First-principles data

intermetallic MoWIrPt5 in Cm, 2 + 2 superlattice / r²SCAN / Mo–neighbour distance averaged over the 12 closest atoms: 2.771 Å / W–neighbour distance averaged over the 12 closest atoms: 2.766 Å
intermetallic TaMoIr4Co2 in Pm, 1 + 1 superlattice / r²SCAN / Mo–neighbour distance averaged over the 12 closest atoms: 2.694 Å / Ta–neighbour distance averaged over the 12 closest atoms: 2.706 Å
intermetallic VMoNi4 in Pmmm, 1 + 1 superlattice / r²SCAN / Mo–neighbour distance averaged over the 12 closest atoms: 2.561 Å